Computed values

compound & system & method & remark & result \\
\hline
tetragonal ZrO$_{2}$:C (P42/nmc, C at 6.25% of cations) & fully relaxed, single Zr$_{30}$C$_{2}$O$_{64}$ SQS & LDA & not checked against measurements; the tetragonal cell is distorted, and is tetragonal only on average & mean optical permittivity 5.34 \\
reaction Rh(acac)(CO)2* + O* → Rh(acac)(CO)* + CO2* on Rh(111) & acac: acetylacetonate & optB88-vdW//rev-vdW-DF2 & the same calculation in rev-vdW-DF2 missed its lab check; the saddle is only one stage's, and another may be higher; DFT didn't follow the whole path & activation barrier from the separately adsorbed reactants 1.23 eV \\